DFT results

Q: What does DFT-r2SCAN give for La₂Co₃RhAs₄ (P4̄m2)?
A: The ΔEf is -0.83 eV/atom.